Simulation summary

- beta-Ga2O3 (C2/m, No. 12), defect pair of gallium-site calcium and oxygen-site fluorine, net charge 0, O and Ga sites with O–Ga bond lengths of 1.84–1.94 Å (×3) and 1.94–2.07 Å (×6) respectively: r2SCAN (remark: such values missed their lab check, which had only other elements) defect-induced change in the 2p binding energy of one gallium atom 2.5 Å from the center of the defect (initial-state model, relative to the perfect crystal) 0.37 eV, defect-induced change in the 2p binding energy of one gallium atom 2.6 Å from the center of the defect (initial-state model, relative to the perfect crystal) 0.70 eV